Computed values

Within r2SCAN+rVV10, TlCaAl3Si5O16 (space group P-1) is found to have a volume of 14 Å³ per atom.